At the r2SCAN meta-GGA level, orthorhombic Rb2OsO5 (#62) shows a net spin moment of 0.0 μB/atom. According to r2SCAN meta-GGA, YAlAs2 (P3m1) has a net spin moment of 0.0 μB/atom. According to r²SCANh, sulvanite Cu3VS4 has a calculated minimum direct band gap of 2.20 eV, a crystallographic density D_x of 3.91 g/cc and an energy relative to competing phases of -114 meV atom⁻¹. Experiment gives it a density of 3.86 g/cm³ (sulvanite). At the r²SCAN+rVV10 level, tetragonal NaAlTe2 (#122) shows a ΔE_f of -0.8 eV atom⁻¹. According to r2SCAN meta-GGA, monoclinic BaAl2HfO6 (#5) has a ΔE_f of -3.4 eV atom⁻¹. According to r2SCAN meta-GGA, the (310) surface of Zr4MoC5 (I4/m) has a γ_surf of 1.5 J m-2. At the r2SCAN meta-GGA level, the (010) orthorhombic Zr2Ni3Si5 surface (#72) (non-spin-polarized) shows a WF of 4.5 eV. According to r2SCAN meta-GGA, trigonal Co2CuTe (#164) has a crystallographic density D_x of 7.57 g/cc, an energy relative to competing phases of 163 meV atom⁻¹, a cohesive energy E_c of 3.82 eV atom⁻¹ and a DOS(E_F) of 0.59 per eV per atom. At the r2SCAN meta-GGA level, the (121) surface of Ni5Be6 (Immm) (no spin) shows a γ_surf of 2.4 J m-2. At the r2SCAN meta-GGA level, a dilute Cu solute in W8Al (I4/mmm) shows a solution energy of Cu relative to its pure element of 0.80 eV, a copper solution energy E_sol at saturation of 0.99 eV, a relaxation volume of the Cu solute of -2.9 Å^3 and a change in heat of solution ΔH_sol on going from the elemental reference to saturation of 0.19 eV. According to r²SCAN+U, PtTi4O10 (I41/a) has an atomic volume of 12 Å³/atom. At the r2SCAN meta-GGA level, tetragonal Nb8NiBeSi2 (#89) shows a mean formation energy of a set of vacancies of 3.00 eV.